Computed values

Si(100)-(2×1), with one F on each dimer atom, surface Si atom (bonded to F and 2 Si, and to O of the adsorbate; 1.4 Å below the adsorbate-free surface's top heavy atom) beside reacted acetic acid (inserted into a surface Si-Si bond), coverage 0.85 per nm² by HSE06 ΔSCF on r2SCAN+rVV10 geometries (remark: other products may be lower) => core-level Si 2p3/2 binding energy (from the vacuum level of the adsorbate-free surface, calibrated to one measured line) 107.54 eV, core-level Si 2p3/2 binding-energy shift (relative to the substrate's own line) 1.82 eV
a-SiO2 with OH coverage of 4.1 nm⁻², surface Si atom (bonded to 3 O, and to O of the adsorbate; 1.8 Å below the adsorbate-free surface's top heavy atom) beside the adsorbed product of the step OH* + CF3COOH → O2CCF3* + H2O, at a coverage of 0.69/nm² by r2SCAN ΔSCF on r2SCAN+rVV10 geometries (remark: its lab check passed, but had no case like this; one small patch, and a learned potential made the glass; the surface is metastable, as it has a lower form; the product may have lower forms) => core-level Si 2p3/2 binding energy (from the vacuum level of the adsorbate-free surface, calibrated to one measured line) 109.32 eV, core-level Si 2p3/2 binding-energy shift (relative to the substrate's own line) 0.46 eV, initial-state part of the Si 2p3/2 shift (relative to the substrate's own line) 0.38 eV, final-state (screening) part of the Si 2p3/2 shift (relative to the substrate's own line) 0.08 eV
adsorbate-free (111) surface of CoSi2 with Si/Co/Si as its top three atomic layers, surface Si atom (bonded to 4 Co and 2 Si, and to O of the adsorbate; 1.3 Å below the adsorbate-free surface's top heavy atom; one of 2 alike) beside reacted O2 (split into 2 × O (on Si)), at a coverage of 0.91/nm² by RPBE ΔSCF on r2SCAN+rVV10 geometries (remark: its lab check passed, but had no case like this; other products may be lower) => core-level Si 2p3/2 binding energy (from the Fermi level, calibrated to one measured line) 100.14 eV, core-level Si 2p3/2 binding-energy shift (relative to the substrate's own line) 0.64 eV
bare Si0.5Ge0.5(100) in the p(2×2) buckled-dimer reconstruction, surface Si atom (bonded to 2 Si and Ge, and to N of the adsorbate; 0.6 Å below the adsorbate-free surface's top heavy atom) beside reacted SiMe2(NMe2)2 (split into C4H12NSi (on Ge and Si) and C2H6N (on Si)), at a coverage of 0.82/nm² by PBEsol ΔSCF on r2SCAN+rVV10 geometries (remark: its lab check passed, but had no case like this; one random arrangement of the alloy; other products may be lower) => core-level Si 2p3/2 binding energy (from the vacuum level of the adsorbate-free surface, calibrated to one measured line) 104.78 eV, core-level Si 2p3/2 binding-energy shift (relative to the substrate's own line) 0.49 eV